Compound & Symmetry & Case & Theory & Shortest distance between the two Bi atoms [Å] \\
\hline
Ta7BiGa4C4 & P-3m1 & far pair & DFT-PBEsol & 5.345 \\
Sc$_{7}$BiTe$_{2}$Se$_{2}$ & P1 & distant pair & DFT-PBEsol & 4.197 \\
Ga8BiSe7 & C2/m & close pair & r²SCAN+D3(BJ) & 3.084 \\
Pt$_{14}$BiSi$_{20}$ & Pm & middle pair & DFT-r2SCAN & 3.954 \\